First-principles data

Formula & Space group & Method & Volume per atom [Å³ per atom] \\
\hline
CoNiGe2 & Pmc21 & PET-OMAD-S (machine-learned potential) & 13 \\
Ba2HfPbO6 & P4/mmm & r²SCAN & 15 \\